| Crystal | Space group | Functional | Calculated maximum bandgap in the neighbourhood of the Fermi energy [eV] | Calculated HOMO-LUMO energy gap ΔE_HL [eV] |
|---|---|---|---|---|
| In2Ga2Al3N7 | R3m, no. 160 | hybrid DFT (HSE06) | 2.001 | 2.001 |